| compound | method | result |
|---|---|---|
| ZnO (0001)A with an In (101) overlayer | r2SCAN+rVV10 | d_min (film–substrate) 2.17 Å; potential step due to the interface dipole 0.454 eV |
| PbSe (100) with a TaRu (101) overlayer | r2SCAN+rVV10 | d_min (film–substrate) 2.52 Å; potential step due to the interface dipole 0.642 eV |
| Pm-3m AuZn(100) on P63/mmc AuSn(0001), fit 3 | r2SCAN+rVV10 | d_min (film–substrate) 2.50 Å; Φ(AuZn) − Φ(AuSn) -0.0306 eV |
| RbPrSe2 (10-14) with a ZrTe3 (001) overlayer | r2SCAN+rVV10 | d_min (film–substrate) 3.54 Å; potential step due to the interface dipole 0.362 eV |
| Fm-3m Rh(111) on R-3m NaYS2(0001) | r2SCAN+rVV10 | d_min (film–substrate) 2.80 Å; potential step due to the interface dipole 1.93 eV |
| Pm-3m TiTc(110) on P4mm BaTiO3(100) | r2SCAN+rVV10 | d_min (film–substrate) 2.09 Å; potential step due to the interface dipole 0.340 eV |
| Cmcm CrB(010) on I4/mmm Sr3Ti2O7(001) | r2SCAN+rVV10 | d_min (film–substrate) 2.13 Å; potential step due to the interface dipole 2.69 eV |
| Pm-3m TbMg(110) on Pnma GeSe(001) | r2SCAN+rVV10 | d_min (film–substrate) 2.62 Å; potential step due to the interface dipole -1.17 eV |
| SrMg2Sb2 (10-11) with a Dy (10-10) overlayer | r2SCAN+rVV10 | d_min (film–substrate) 3.02 Å; potential step due to the interface dipole 0.573 eV |
| P4/mmm TiAl(001) on Fm-3m RbCl(100), fit 2 | r2SCAN+rVV10 | d_min (film–substrate) 2.68 Å; potential step due to the interface dipole 2.81 eV |
| Fm-3m Cu(110) on R-3c LaAlO3(10-14), fit 2 | r2SCAN+rVV10 | d_min (film–substrate) 1.90 Å; potential step due to the interface dipole 0.804 eV |
| Cu2CdGeSe4 (001) with a FeAl3Si2 (001) overlayer | r2SCAN+rVV10 | d_min (film–substrate) 2.33 Å; potential step due to the interface dipole 0.768 eV |
| K2SO4 (100) with an Ag (111) overlayer | r2SCAN+rVV10 | d_min (film–substrate) 2.55 Å; potential step due to the interface dipole 1.20 eV |
| InVO4 (112) with an Ag (110) overlayer | r2SCAN+rVV10 | d_min (film–substrate) 2.26 Å; potential step due to the interface dipole -1.57 eV |
| Zr2N2S (0001) with an Ag (111) overlayer | r2SCAN+rVV10 | d_min (film–substrate) 2.36 Å; potential step due to the interface dipole 0.487 eV |
| LiAlGe (110) with a Ni2Si (001) overlayer | r2SCAN+rVV10 | d_min (film–substrate) 2.31 Å; potential step due to the interface dipole 1.04 eV |
| hexagonal BN (0001) with a Cu6Sn5 (110) overlayer | r2SCAN+rVV10 | d_min (film–substrate) 2.28 Å; potential step due to the interface dipole 1.04 eV |
| Na2HgO2 (001) with a NiSb2 (010) overlayer | r2SCAN+rVV10 | d_min (film–substrate) 3.10 Å; potential step due to the interface dipole 1.24 eV |
| AgIn5Se8 (001) with a Pt (110) overlayer | r2SCAN+rVV10 | d_min (film–substrate) 2.43 Å; potential step due to the interface dipole -0.275 eV |
| rhombohedral InSe (0001) with a TiAlN2 (001) [rock salt (100)] overlayer | r2SCAN+rVV10 | d_min (film–substrate) 2.75 Å; potential step due to the interface dipole -3.07 eV |
| AgAlSe2 (103) with an Ag (111) overlayer, lattice match 2 | r2SCAN+rVV10 | d_min (film–substrate) 2.63 Å; potential step due to the interface dipole -0.734 eV |
| KDyS2 (0001) with a LaSn3 (111) overlayer | r2SCAN+rVV10 | d_min (film–substrate) 3.67 Å; potential step due to the interface dipole 1.63 eV |
| TlSbTe2 (01-12) with a ZrB12 (111) overlayer, lattice match 2 | r2SCAN+rVV10 | d_min (film–substrate) 2.21 Å; potential step due to the interface dipole 1.21 eV |
| BAs (110) with a HfRu (110) overlayer | r2SCAN+rVV10 | d_min (film–substrate) 2.26 Å; potential step due to the interface dipole -0.252 eV |